Simulation summary

When the recoil ejection of H from the surface of clean Ge(100)-p(2×2) buckled-dimer surface after addition of 0.8 HF per nm² (kick along the outward normal to the H atom, which has 1 H-Ge bond to the surface and lies 0.14 Å below the highest atom, 1.28 nm² cell at 0 K, one trajectory after a recoil of 3.259 eV) is calculated with r2SCAN molecular dynamics, the H rise (t = 2.29 fs) is 0.53 Å, the H rise (t = 5.35 fs) is 1.05 Å, the H rise (t = 9.99 fs) is 1.56 Å and the H rise (t = 16.61 fs) is 2.07 Å.